Simulation summary

Sn3Se2Te (P-3m1) by DFT (PBEsol) → ΔE$_f$ -0.39 eV atom⁻¹
La$_2$Y$_2$Si$_3$ (P-6m2) by PET-OMAD-S (machine-learned potential) → ΔE$_f$ -0.38 eV atom⁻¹
Al$_2$Nb (Fddd) by PET-OMat-S (machine-learned potential) → ΔE$_f$ -0.03 eV atom⁻¹
rhombohedral BaTiO3 (R3m) by DFT (PBE) → ΔE$_f$ -3.07 eV atom⁻¹; vs measured: BaTiO3 (P4mm): formation enthalpy = -397.6 kcal/mol (298 K)
LiPbGe (P63/mmc) by AM05 → ΔE$_f$ -0.03 eV atom⁻¹
ScGa$_2$AlS$_6$ (R3) by DFT (LDA) → ΔE$_f$ -1.11 eV atom⁻¹
Ca$_3$ZrCAs$_2$ (P-6m2) by DFT (PBEsol) → ΔE$_f$ -0.50 eV atom⁻¹
CdIn (Cmmm) by PET-OMAD-S (machine-learned potential) → ΔE$_f$ 0.02 eV atom⁻¹
TaNbC$_2$ (Pmm2) by DFT (LDA) → ΔE$_f$ -0.26 eV atom⁻¹
In$_6$AlSb$_5$As$_2$ (R3m) by revPBE → ΔE$_f$ -0.19 eV atom⁻¹
PbZnS$_2$ (P-6m2) by rev-vdW-DF2 → ΔE$_f$ -0.49 eV atom⁻¹
Cd$_2$ZnS$_2$Se (P3m1) by DFT (PBE) → ΔE$_f$ -0.66 eV atom⁻¹